Computed values

PBEsol on r2SCAN geometries gives a $\mathrm{Os_{Ni}}$ center in Ni-Al compound NiAl (space group Pm-3m, no. 221) (chemical potentials bounded by the elemental phases or spontaneous vacancy formation, competing compounds not considered) (remark: not checked against measurements) an Os impurity formation energy in the Ni-rich limit, referenced to bulk Os of 0.71 eV and an Os impurity formation energy in the Al-rich limit, referenced to bulk Os of -0.41 eV. RPBE at r2SCAN's lattice predicts that As on Ga's site next to interstitial H in zinc-blende GaAs (space group F-43m) (charge +1, C3v symmetry, local vibrational mode: the highest of 2, mainly a stretch of As-H) has a harmonic mode frequency ω (64-site supercell, Brillouin zone sampled at one point) of 1936 1/cm. PBEsol at r2SCAN's lattice predicts that $\mathrm{H_{i}}$-$\mathrm{Si_{La}}$ in A-La$_{2}$O$_{3}$ (charge -2, C1 symmetry, local vibrational mode: the 3rd highest of 5) (remark: the structure may be metastable in r2SCAN) has a harmonic wavenumber ν̃ of 758 1/cm. HSE06-D3(BJ)//r2SCAN+rVV10 predicts that the ligand transfer F* + Zn(C2H5)2 → C2H5* + ZnF(C2H5), which hands C2H5 to a top Al atom (originally bonded to 2 O and 2 F) on a-Al$_{2}$O$_{3}$ with 7.2 F/nm² (periodic surface cell, 1.11 nm² in area) (remark: r2SCAN+rVV10 missed its lab check on barriers; a more strongly bound state lies off this path; one patch of a glass that a learned potential made; the surface is metastable, as it has a lower form) has an overall barrier height with desorption, max(E$_{j}$ − E$_{i}$) for state j after state i of 1.41 eV.